Simulation summary

formula, system, method, remark, result
"indium gallium oxide (amorphous, 2 In per 1 Ga)", "13 O atoms (those within 4 Å of the defect) at an O vacancy holding one H (charge +1; as H on metal; the missing O was bonded to 1 In and 2 Ga; nearest metals Ga at 1.9 Å, Ga at 2.5 Å, In at 2.6 Å, In at 2.9 Å and Ga at 3.6 Å)", r2SCAN, "not checked against measurements; a learned potential made the glass; without the cell's charged background, about 0.2 eV higher per unit of positive charge", average initial-state O 1s core-level binding energy shift relative to the same atoms in the defect-free structure 0.04 eV
"indium gallium oxide (amorphous, 1 In per 5 Ga)", "13 O atoms (those within 4 Å of the defect) at an O vacancy (charge 0; the missing O was bonded to 3 Ga; nearest metals Ga at 1.5 Å, Ga at 1.8 Å, Ga at 2.4 Å, Ga at 2.9 Å and In at 3.6 Å)", r2SCAN, not checked against measurements; a learned potential made the glass, average initial-state O 1s core-level binding energy shift relative to the same atoms in the defect-free structure 0.02 eV
"indium gallium oxide (amorphous, 1 In per 1 Ga)", "11 O atoms (those within 4 Å of the defect) at an O vacancy (charge 0; the missing O was bonded to 3 In and 1 Ga; nearest metals Ga at 1.6 Å, In at 2.1 Å, In at 2.3 Å, In at 2.6 Å and In at 3.2 Å)", r2SCAN, not checked against measurements; a learned potential made the glass, average initial-state O 1s core-level binding energy shift relative to the same atoms in the defect-free structure 0.04 eV
amorphous In-Zn oxide (In:Zn = 5:1), "11 O atoms (those within 4 Å of the defect) at an O vacancy (charge +2; the missing O was bonded to 3 In; nearest metals In at 1.9 Å, In at 2.1 Å, In at 3.0 Å, In at 3.6 Å and In at 3.7 Å)", r2SCAN, "not checked against measurements; a learned potential made the glass; includes a lasting rearrangement of the glass; without the cell's charged background, about 0.2 eV higher per unit of positive charge", average initial-state O 1s core-level binding energy shift relative to the same atoms in the defect-free structure -0.04 eV
"indium zinc oxide (amorphous, 1 In per 2 Zn)", "13 non-hydroxyl O atoms (those within 4 Å of the defect) at interstitial H (charge -1; as a hydroxyl; nearest metals Zn at 2.2 Å, Zn at 2.2 Å, Zn at 2.6 Å, In at 2.7 Å and In at 2.9 Å)", r2SCAN, "not checked against measurements; a learned potential made the glass; it may ionize in a larger cell; metals trap two of the electrons, and in HSE06 such forms are almost never as stable as charge +1; without the cell's charged background, about 0.2 eV higher per unit of positive charge", average initial-state O 1s core-level binding energy shift relative to the same atoms in the defect-free structure 0.03 eV
amorphous oxide with a metal composition of In:Ga:Zn = 2:1:3, "13 non-hydroxyl O atoms (those within 4 Å of the defect) at interstitial H (charge +1; as a hydroxyl; nearest metals Zn at 2.4 Å, Zn at 2.5 Å, In at 2.5 Å, Ga at 2.7 Å and In at 2.7 Å)", r2SCAN, "not checked against measurements; a learned potential made the glass; includes a lasting rearrangement of the glass; without the cell's charged background, about 0.2 eV higher per unit of positive charge", average initial-state O 1s core-level binding energy shift relative to the same atoms in the defect-free structure 0.06 eV
"gallium zinc oxide (amorphous, 2 Ga per 1 Zn)", "14 O atoms (those within 4 Å of the defect) at an O vacancy (charge +2; the missing O was bonded to 2 Ga and 1 Zn; nearest metals Zn at 2.2 Å, Ga at 2.9 Å, Ga at 3.4 Å, Ga at 3.4 Å and Zn at 3.4 Å)", r2SCAN, "not checked against measurements; a learned potential made the glass; includes a lasting rearrangement of the glass; without the cell's charged background, about 0.2 eV higher per unit of positive charge", average initial-state O 1s core-level binding energy shift relative to the same atoms in the defect-free structure -0.19 eV
amorphous oxide with a metal composition of In:Ga:Zn = 3:1:1, "12 non-hydroxyl O atoms (those within 4 Å of the defect) at interstitial H (charge +1; as a hydroxyl; nearest metals In at 2.4 Å, Zn at 2.6 Å, In at 2.6 Å, In at 2.9 Å and Ga at 3.0 Å)", r2SCAN, "not checked against measurements; a learned potential made the glass; without the cell's charged background, about 0.2 eV higher per unit of positive charge", average initial-state O 1s core-level binding energy shift relative to the same atoms in the defect-free structure 0.09 eV
"indium gallium oxide (amorphous, 1 In per 2 Ga)", "14 O atoms (those within 4 Å of the defect) at an O vacancy (charge +2; the missing O was bonded to 1 In and 2 Ga; nearest metals Ga at 2.1 Å, In at 2.1 Å, Ga at 2.2 Å, Ga at 2.6 Å and Ga at 3.4 Å)", r2SCAN, "not checked against measurements; a learned potential made the glass; without the cell's charged background, about 0.2 eV higher per unit of positive charge", average initial-state O 1s core-level binding energy shift relative to the same atoms in the defect-free structure 0.25 eV
amorphous Ga2O3, "14 O atoms (those within 4 Å of the defect) at an O vacancy with one H 2.1 Å away (charge -1; as H on metal; the missing O was bonded to 3 Ga; the metals nearest to the vacant site are Ga at 1.4 Å, Ga at 1.6 Å, Ga at 2.2 Å, Ga at 3.2 Å and Ga at 3.6 Å)", r2SCAN, "not checked against measurements; a learned potential made the glass; metals trap two of the electrons; without the cell's charged background, about 0.2 eV higher per unit of positive charge", average initial-state O 1s core-level binding energy shift relative to the same atoms in the defect-free structure -0.14 eV
amorphous oxide with a metal composition of In:Ga:Zn = 1:2:1, "9 O atoms (those within 4 Å of the defect) at an O vacancy (charge +2; the missing O was bonded to 1 In, 1 Ga and 1 Zn; nearest metals In at 2.1 Å, Zn at 2.3 Å, Ga at 2.6 Å, Ga at 3.7 Å and Ga at 3.9 Å)", r2SCAN, "not checked against measurements; a learned potential made the glass; without the cell's charged background, about 0.2 eV higher per unit of positive charge", average initial-state O 1s core-level binding energy shift relative to the same atoms in the defect-free structure 0.28 eV
"indium zinc oxide (amorphous, 1 In per 1 Zn)", "11 O atoms (those within 4 Å of the defect) at an O vacancy (charge 0; the missing O was bonded to 3 In; nearest metals In at 2.0 Å, In at 2.3 Å, In at 2.6 Å, Zn at 3.2 Å and Zn at 3.3 Å)", r2SCAN, not checked against measurements; a learned potential made the glass; it may ionize in a larger cell, average initial-state O 1s core-level binding energy shift relative to the same atoms in the defect-free structure 0.18 eV
amorphous In-Ga-Zn oxide (In:Ga:Zn = 1:1:4), "13 O atoms (those within 4 Å of the defect) at an O vacancy holding one H (charge +1; as H on metal; the missing O was bonded to 2 In and 2 Zn; nearest metals In at 1.9 Å, Zn at 2.0 Å, Zn at 2.2 Å, In at 3.0 Å and Ga at 3.0 Å)", r2SCAN, "not checked against measurements; a learned potential made the glass; without the cell's charged background, about 0.2 eV higher per unit of positive charge", average initial-state O 1s core-level binding energy shift relative to the same atoms in the defect-free structure 0.34 eV
amorphous In-Ga-Zn oxide (In:Ga:Zn = 5:1:6), "11 non-hydroxyl O atoms (those within 4 Å of the defect) at interstitial H (charge -1; as a hydroxyl; nearest metals Zn at 2.5 Å, Zn at 2.6 Å, Ga at 2.6 Å, Zn at 2.7 Å and Zn at 3.0 Å)", r2SCAN, "not checked against measurements; a learned potential made the glass; it may ionize in a larger cell; metals trap two of the electrons, and in HSE06 such forms are almost never as stable as charge +1; includes a lasting rearrangement of the glass; without the cell's charged background, about 0.2 eV higher per unit of positive charge", average initial-state O 1s core-level binding energy shift relative to the same atoms in the defect-free structure -0.05 eV
amorphous InGaZnO4 generated with a cooling rate of 3 K/ps, "11 O atoms (those within 4 Å of the defect) at an O vacancy (charge +2; the missing O was bonded to 1 In, 1 Ga and 1 Zn; nearest metals In at 2.1 Å, Ga at 2.4 Å, Zn at 2.7 Å, Ga at 3.6 Å and Ga at 3.7 Å)", r2SCAN, "not checked against measurements; a learned potential made the glass; includes a lasting rearrangement of the glass; without the cell's charged background, about 0.2 eV higher per unit of positive charge", average initial-state O 1s core-level binding energy shift relative to the same atoms in the defect-free structure 0.35 eV
"gallium zinc oxide (amorphous, 5 Ga per 1 Zn)", "12 O atoms (those within 4 Å of the defect) at an O vacancy holding one H (charge +1; as H on metal; the missing O was bonded to 3 Ga; nearest metals Ga at 1.6 Å, Ga at 2.0 Å, Ga at 3.0 Å, Ga at 3.1 Å and Zn at 3.3 Å)", r2SCAN, "not checked against measurements; a learned potential made the glass; includes a lasting rearrangement of the glass; without the cell's charged background, about 0.2 eV higher per unit of positive charge", average initial-state O 1s core-level binding energy shift relative to the same atoms in the defect-free structure -0.08 eV
"gallium zinc oxide (amorphous, 1 Ga per 5 Zn)", "12 O atoms (those within 4 Å of the defect) at an O vacancy holding one H (charge +1; as H on metal; the missing O was bonded to 4 Zn; nearest metals Zn at 1.6 Å, Zn at 2.0 Å, Zn at 2.1 Å, Zn at 2.9 Å and Zn at 3.5 Å)", r2SCAN, "not checked against measurements; a learned potential made the glass; without the cell's charged background, about 0.2 eV higher per unit of positive charge", average initial-state O 1s core-level binding energy shift relative to the same atoms in the defect-free structure -0.03 eV
"indium zinc oxide (amorphous, 1 In per 3 Zn)", "81 O atoms, defect-free, melt-quenched sample 7", r2SCAN, not checked against measurements; a learned potential made the glass, "average initial-state chemical shift in O 1s binding energy for the 14 atoms coordinated to 2 In and 2 Zn, with respect to the mean over all oxygen atoms 0.17 eV; average initial-state chemical shift in O 1s binding energy for the 8 atoms coordinated to 3 In and 1 Zn, with respect to the mean over all oxygen atoms -0.10 eV; average initial-state chemical shift in O 1s binding energy for the 4 atoms coordinated to 1 In and 2 Zn, with respect to the mean over all oxygen atoms -0.39 eV; average initial-state chemical shift in O 1s binding energy for the 33 atoms coordinated to 1 In and 3 Zn, with respect to the mean over all oxygen atoms 0.04 eV; mean initial-state O 1s BE shift of the 17 atoms with 4 Zn nearest neighbors (vs. the overall O mean) 0.00 eV"
"indium zinc oxide (amorphous, 1 In per 5 Zn)", "16 non-hydroxyl O atoms (those within 4 Å of the defect) at an O vacancy holding two H (charge +2; as one H on metal and a hydroxyl; the missing O was bonded to 4 Zn; nearest metals Zn at 1.7 Å, Zn at 2.0 Å, Zn at 2.2 Å, Zn at 2.6 Å and In at 3.1 Å)", r2SCAN, "not checked against measurements; a learned potential made the glass; includes a lasting rearrangement of the glass; without the cell's charged background, about 0.2 eV higher per unit of positive charge", average initial-state O 1s core-level binding energy shift relative to the same atoms in the defect-free structure 0.06 eV
amorphous oxide with a metal composition of In:Ga:Zn = 1:4:1, "21 O atoms (those within 4 Å of the defect) at an O vacancy holding two H (charge 0; as two H on metals; the missing O was bonded to 2 Ga and 1 Zn; nearest metals Ga at 1.8 Å, Ga at 2.4 Å, Zn at 2.6 Å, Ga at 3.0 Å and Ga at 3.6 Å)", r2SCAN, not checked against measurements; a learned potential made the glass; includes a lasting rearrangement of the glass, average initial-state O 1s core-level binding energy shift relative to the same atoms in the defect-free structure 0.07 eV
amorphous oxide with a metal composition of In:Ga:Zn = 2:3:1, "10 O atoms (those within 4 Å of the defect) at an O vacancy holding one H (charge -1; as H on metal; the missing O was bonded to 2 In and 1 Ga; nearest metals In at 1.6 Å, Ga at 2.4 Å, In at 2.4 Å, Ga at 2.8 Å and Zn at 3.1 Å)", r2SCAN, "not checked against measurements; a learned potential made the glass; metals trap two of the electrons, and in HSE06 such forms are almost never as stable as charge +1; without the cell's charged background, about 0.2 eV higher per unit of positive charge", average initial-state O 1s core-level binding energy shift relative to the same atoms in the defect-free structure -0.12 eV
amorphous oxide with a metal composition of In:Ga:Zn = 3:2:1, "13 O atoms (those within 4 Å of the defect) at interstitial H (charge -1; as H on metal; nearest metals In at 1.8 Å, In at 2.2 Å, Zn at 2.8 Å, In at 3.2 Å and Ga at 3.4 Å)", r2SCAN, "not checked against measurements; a learned potential made the glass; usually not the lowest form at this charge; without the cell's charged background, about 0.2 eV higher per unit of positive charge", average initial-state O 1s core-level binding energy shift relative to the same atoms in the defect-free structure -0.20 eV
amorphous oxide with a metal composition of In:Ga:Zn = 3:1:2, "12 O atoms (those within 4 Å of the defect) at an O vacancy (charge +2; the missing O was bonded to 2 In, 1 Ga and 1 Zn; nearest metals In at 2.0 Å, Ga at 2.1 Å, In at 2.6 Å, Zn at 2.8 Å and Zn at 3.2 Å)", r2SCAN, "not checked against measurements; a learned potential made the glass; includes a lasting rearrangement of the glass; without the cell's charged background, about 0.2 eV higher per unit of positive charge", average initial-state O 1s core-level binding energy shift relative to the same atoms in the defect-free structure 0.35 eV
amorphous In-Ga-Zn oxide (In:Ga:Zn = 5:1:3), "13 O atoms (those within 4 Å of the defect) at an O vacancy holding one H (charge -1; as H on metal; the missing O was bonded to 2 In and 2 Zn; nearest metals Zn at 1.7 Å, Zn at 2.0 Å, In at 2.3 Å, In at 2.4 Å and Ga at 3.5 Å)", r2SCAN, "not checked against measurements; a learned potential made the glass; it may ionize in a larger cell; metals trap two of the electrons, and in HSE06 such forms are almost never as stable as charge +1; without the cell's charged background, about 0.2 eV higher per unit of positive charge", average initial-state O 1s core-level binding energy shift relative to the same atoms in the defect-free structure 0.03 eV
amorphous In-Ga oxide (In:Ga = 3:1), "17 O atoms (those within 4 Å of the defect) at an O vacancy with one H 2.6 Å away (charge -1; as H on metal; the missing O was bonded to 3 In; the metals nearest to the vacant site are In at 1.6 Å, In at 2.2 Å, In at 2.5 Å, In at 2.8 Å and Ga at 3.0 Å)", r2SCAN, "not checked against measurements; a learned potential made the glass; it may ionize in a larger cell; metals trap two of the electrons, and in HSE06 such forms are almost never as stable as charge +1; without the cell's charged background, about 0.2 eV higher per unit of positive charge", average initial-state O 1s core-level binding energy shift relative to the same atoms in the defect-free structure -0.01 eV
"gallium zinc oxide (amorphous, 1 Ga per 2 Zn)", "14 O atoms (those within 4 Å of the defect) at an O vacancy holding one H (charge -1; as H on metal; the missing O was bonded to 2 Ga and 1 Zn; nearest metals Zn at 1.8 Å, Ga at 1.9 Å, Ga at 2.1 Å, Zn at 2.7 Å and Ga at 3.4 Å)", r2SCAN, "not checked against measurements; a learned potential made the glass; metals trap two of the electrons, and in HSE06 such forms are almost never as stable as charge +1; without the cell's charged background, about 0.2 eV higher per unit of positive charge", average initial-state O 1s core-level binding energy shift relative to the same atoms in the defect-free structure -0.08 eV
"indium zinc oxide (amorphous, 2 In per 1 Zn)", "12 O atoms (those within 4 Å of the defect) at interstitial H (charge -1; as H on metal; nearest metals In at 1.8 Å, In at 1.8 Å, In at 3.2 Å, In at 3.5 Å and In at 3.6 Å)", r2SCAN, "not checked against measurements; a learned potential made the glass; usually not the lowest form at this charge; includes a lasting rearrangement of the glass; without the cell's charged background, about 0.2 eV higher per unit of positive charge", average initial-state O 1s core-level binding energy shift relative to the same atoms in the defect-free structure -0.11 eV